DFT results

orthorhombic Nb₃Si₄Ti₃ (space group Amm2), neutral V_Ti center (6-fold site), 30-atom cell by WC → DOS near EF (about ±0.4 eV) 0.564 states/eV per atom